r2SCAN gives hexagonal SnCoTi (10-10) in #194 (slab thickness = 11.4 Å) a mean distance to the nearest neighbour of 2.597 Å, a distance between the film's outermost nuclei of 10.46 Å and a shortest distance between two atoms of 2.434 Å. r2SCAN predicts that tetragonal CrLuO4 (110) in #141 (slab thickness = 7.4 Å) has a mean distance to the nearest neighbour of 1.777 Å, a distance between the film's outermost nuclei of 6.914 Å and a shortest distance between two atoms of 1.653 Å. HSE06 gives orthorhombic Sn2PbTe3 (010) in #71 (slab thickness = 15.9 Å) a mean distance to the nearest neighbour of 3.062 Å, a distance between the film's outermost nuclei of 12.84 Å and a shortest distance between two atoms of 2.985 Å. HSE06 predicts that trigonal ThNa2As2 (10-11) in #164 (slab thickness = 10.3 Å) has a mean distance to the nearest neighbour of 2.808 Å, a distance between the film's outermost nuclei of 9.603 Å and a shortest distance between two atoms of 2.682 Å. r2SCAN gives tetragonal Ru3WTi4 (110) in #123 (slab thickness = 10.8 Å) a mean distance to the nearest neighbour of 2.608 Å, a distance between the film's outermost nuclei of 8.689 Å and a shortest distance between two atoms of 2.511 Å. r2SCAN gives rhombohedral GaHf2N (11-20) in #160 (slab thickness = 4.8 Å) a mean distance to the nearest neighbour of 2.253 Å, a distance between the film's outermost nuclei of 3.140 Å and a shortest distance between two atoms of 2.047 Å. r2SCAN predicts that monoclinic Sc3SiSe2 (010) in #15 (slab thickness = 5.7 Å) has a mean distance to the nearest neighbour of 2.685 Å, a distance between the film's outermost nuclei of 4.049 Å and a shortest distance between two atoms of 2.615 Å. r2SCAN gives the (010) surface of Sc6Ir5Pt in Cmmm (19.9 Å film) a mean distance to the nearest neighbour of 2.753 Å, a distance between the film's outermost nuclei of 18.08 Å and a shortest distance between two atoms of 2.647 Å. r2SCAN gives tetragonal Ni4Si (110) in #87 (slab thickness = 7.7 Å) a mean distance to the nearest neighbour of 2.347 Å, a distance between the film's outermost nuclei of 6.551 Å and a shortest distance between two atoms of 2.315 Å. r2SCAN gives the (11-20) surface of FrZnBi in P-6m2 (7.0 Å film) a mean distance to the nearest neighbour of 3.045 Å, a distance between the film's outermost nuclei of 5.311 Å and a shortest distance between two atoms of 2.585 Å. PBEsol predicts that a (10-10)-cut slab of InAuZr (thickness t ≈ 12 Å (ordered-cell indices), Pd substitution at the outermost Au sites) has a mean distance to the nearest neighbour of 2.749 Å, a height between the outermost atoms of 10.62 Å and a distance from a replaced site to the nearest atom of the rest of the film of 2.674 Å. r2SCAN gives monoclinic Cr2ScTe4 (110) in #12 (slab thickness = 11.3 Å) a mean distance to the nearest neighbour of 2.738 Å, a distance between the film's outermost nuclei of 10.45 Å and a shortest distance between two atoms of 2.652 Å.